Simulation summary

* CsRbSbF₅ [#38], (100) plane strained biaxially by -0.8%: DFT-r2SCAN static dielectric constant κ 7